DFT results

Task: estimate the HSE06 result for ErLa2O4Cl in P4/mmm (remark: not the ground state).
Answer: highest spin moment of any atom 2.959 Bohr magnetons